[r2SCAN meta-GGA] monoclinic ZrO2 (P21/c), Ca on Zr's site, charge -2: mean Bader charge on 2 Zr atoms at 3.5 Å from the defect centre = 2.66 e, Bader atomic charge at a single O site (distance to defect centre: 3.6 Å) = -1.30 e, Bader atomic charge at a single Zr site (distance to defect centre: 3.9 Å) = 2.63 e